Calculated properties

At the binary-encounter-Bethe (BEB) theory on G0W0 levels//ωB97X-D3(BJ) level, gaseous SeMe(SMe) (name: (methanethiolato)(methyl)selenium) (remark: not checked against measurements) shows an electron-impact ionization rate coefficient (Maxwellian electrons, kT = 2 eV) of 7.6e-16 m³/s, an electron-impact ionization rate coefficient (Maxwellian electrons, kT = 3 eV) of 5e-15 m³/s, an electron-impact ionization rate coefficient (Maxwellian electrons, kT = 5 eV) of 2.7e-14 m³/s and an electron-impact ionization rate coefficient (Maxwellian electrons, kT = 10 eV) of 1.2e-13 m³/s. According to DFT-r2SCAN, the (Y_Zr–Y_Zr) defect complex in monoclinic zirconium oxide (P2₁/c, #14) (charge 0, atom: O with 1 O at 1.49 Å, 1 Zr at 2.21 Å and 1 Y at 2.23 Å, 2.2 Å from the defect) has a Bader charge of O (ground state) of -0.74 e and a change in the Bader charge of O (from the perfect crystal) of 0.56 e. At the BEEF-vdW on rescaled rev-vdW-DF2 geometries level, outward diffusion of N at the Al-terminated RuAl(100) surface (the most weakly bound atom of an adsorbed layer of 9.8 N atoms/nm² (7 per cell), with the others left on the surface, from its most stable site 2.15 to 4.3 Å deep to that up to 2.15 Å deep) (remark: not checked against measurements; the saddle leads to a state with another adatom moved; not the effective barrier, as the route passes a lower minimum that would trap the atom) shows an energy of the saddle point relative to the starting site (without zero-point energy) of 1.65 eV. According to r2SCAN+rVV10, a loss peak (mostly the O-H stretch of weakly hydrogen-bonded OH bonded to Si; the higher in wavenumber of 2 such) in the infrared difference spectrum (after less before, reacting groups only, field normal to the surface, 20 cm-1 line width) of the step O-HfI3* + H2O → O-HfI2(OH)* + HI (earlier: HfI4 binds at O-H and loses I as HI) on SiO₂(101) (α-cristobalite, 4.9 single silanols/nm²) (supercell cross-section 1.6 nm²) (remark: such values missed their lab check in r2SCAN+rVV10; the product may have lower forms) has a harmonic wavenumber of 3780 cm-1. According to DFT-r2SCAN, a free-standing 1.38 nm thick (010) film of PdSi (Pnma) (8 atomic layers) has a density of states at the Fermi level of 0.298 states/(eV atom). According to DD-r2SCAN, the (N_C–Sc_Si) defect complex in 4H-silicon carbide (P6₃mc, #186) (lowest formation energy configuration for each q) (remark: not checked against measurements) has a relaxation volume (charge 0) of 6.4 Å³, a slope of the formation energy with tensile biaxial strain in the (001) plane (charge 0) of -239 meV/%, a slope of the formation energy with tensile strain under uniaxial stress along [100] (charge 0, minimum over orientations) of -111 meV/% and a slope of the formation energy with tensile strain under uniaxial stress along [100] (charge 0, maximum over orientations) of -63 meV/%. According to ωB97M-V/SMD//B3LYP-D4, the first transition state in the aqueous cleavage of the Si-O bond of Si(OH)3-OSi(OH)2F (a cluster model of SiO2) by OH⁻ (3 further explicit waters, etchant at 1 mol/L, associative path; at this point: Si-O forms and 2 H transfers) has a Si-O Wiberg bond order (bond to the leaving group) of 0.66, an intrinsic atomic orbital charge on the central Si of 1.88 e, an intrinsic atomic orbital charge on the leaving O of -1.03 e and a Si-O Wiberg bond order (forming bond) of 0.44. At the PBEsol on HSE06 geometries level, an O vacancy with added H and F (charge +2; 2.9 Å into the amorphous InGaZnO4 from the interface; nearest its centre are Zn at 0.9 Å, F at 1.5 Å and O at 1.7 Å) in a stack of amorphous SiO2 on amorphous InGaZnO4 (remark: atoms' shifts narrowly missed their lab check; one small model of the interface; includes a wider rearrangement of the stack) shows an initial-state In 3d binding-energy shift caused by the defect (one atom 3.1 Å from the defect's centre) of 0.48 eV, an initial-state Ga 2p binding-energy shift caused by the defect (one atom 3.3 Å from the defect's centre) of 0.72 eV, an initial-state O 1s binding-energy shift caused by the defect (one atom 3.3 Å from the defect's centre) of 0.60 eV, an initial-state Si 2p binding-energy shift caused by the defect (one atom 3.3 Å from the defect's centre) of 0.12 eV, an initial-state Zn 2p binding-energy shift caused by the defect (one atom 3.4 Å from the defect's centre) of 0.60 eV and an initial-state O 1s binding-energy shift caused by the defect (one atom 3.6 Å from the defect's centre) of 0.48 eV. According to DFT (LDA), Pca2₁ HfO₂ with 6.25% Lu on cation sites, compensated by vacancies on 1.56% of O sites ((111) film, -2% biaxial strain, Hf₃₀Lu₂O₆₃ SQS cell, single domain, axis 1 = long axis, axis 3 ∥ P (fluorite reference)) (remark: not checked against measurements) has a piezoelectric constant e33 of -1.70 C/m², a piezoelectric constant e31 of -0.74 C/m², a piezoelectric constant e32 of -1.37 C/m², a piezoelectric constant e15 of -0.04 C/m² and a piezoelectric constant e24 of 0.74 C/m². According to HSE06 ΔSCF on r2SCAN geometries, a Zn atom (with a share of the trapped electrons; neighbours O at 1.97, 2.01 and 2.16 Å; nearest metal In at 2.71 Å; 1.57 Å from the defect) at an O vacancy (charge 0; the missing O was bonded to 3 In and 1 Zn; nearest metals Zn at 1.6 Å, In at 2.1 Å, In at 2.3 Å, In at 2.8 Å and In at 2.9 Å) in amorphous In-Ga-Zn oxide (In:Ga:Zn = 5:1:6) (remark: not checked against measurements; a learned potential made the glass) has a core-level Zn 2p binding-energy shift (relative to its element's mean in the defect-free film) of 0.27 eV. At the rev-vdW-DF2 level, a single Pb adatom on monolayer WSe2 (remark: the same calculation in r2SCAN+rVV10 missed its lab check on barriers) shows a hopping diffusion barrier in the easiest direction of 0.202 eV. According to DFT-r2SCAN, the (Mn_Ga–P_N) defect complex in GaN (gallium(III) nitride) (charge +1, Cs but nearly C3v symmetry, atom: the defect's P, with 1 Mn and 3 Ga as neighbours) has an on-site force constant (stiffest axis, with all other atoms held) of 19.2 eV/Å², an on-site force constant (middle axis, with all other atoms held) of 17.9 eV/Å² and an on-site force constant (softest axis, with all other atoms held) of 17.8 eV/Å². At the DFT-HSE06 level, a single As vacancy near where Al₂O₃ meets the Ga-terminated (001) face of GaAs (7.6 Å into the GaAs from interface 1, the upper cation-terminated (001) face of GaAs against Al2O3, at a site bonded to 4 Ga, Fermi level at the VBM of GaAs, against grey As) (remark: one site in one model; the defect moves or rebonds away from this site; not converged with the cell's size; not checked against measurements) shows a formation energy (charge -2) of 5.55 eV and a formation energy (charge -3) of 6.24 eV. At the DFT-r2SCAN level, C_Si at the coincidence interface of tetragonal MoSi₂(110) with elemental Ti(0001) (most stable solute site, one solute atom every 0.71 nm², 4:9 match of surface cells, rotated 0.1°, Ti strained 2.8% and 2.5% in-plane) (remark: an idealized interface, with no sites tried inside the Ti; a lower structure may exist; a lower, rearranged form isn't counted) shows a shortest C-Si distance from the solute of 1.90 Å, a shortest C-Ti distance from the solute of 2.17 Å, a shortest C-Mo distance from the solute of 2.34 Å and a Voronoi volume of the C solute of 12.1 Å³. According to rev-vdW-DF2, Ir(MeCp)(cod) adsorbed on Ir(111) precovered with 5.6 CO per nm² (1.61 nm² cell, cod: 1,5-cyclooctadiene) (remark: this method missed its lab check on clean surfaces) has an adsorption energy (negative if bound) of -1.11 eV and a change in adsorption energy from the clean surface (positive if weaker) of 0.18 eV. According to DFT-HSE06, H_i in a-In-La-O (In:La = 5:1) (electron chemical potential at the CBM, ½H₂ as the reservoir) (remark: a learned potential made the glass; not checked against measurements) has a standard deviation over sites of the formation energy (charge +1) of 0.31 eV and a standard deviation over sites of the formation energy (charge -1, counting only the hydride at -1) of 0.35 eV.